{"compound": "aluminium nitride", "space_group": "P6_3mc", "system": "interstitial Mg at the ⟨a+c⟩ mixed TD, 1/3⟨11-23⟩ dislocation on (1-100), line parallel to [0001], energetically preferred core among those found, defect–defect distance along the line 10.0 Å", "method": "r²SCAN", "distance between magnesium and its closest atom in the bulk, charge +2 [Å]": 2.01, "Löwdin charge of Mg in the bulk, charge state +2 [e]": 1.74}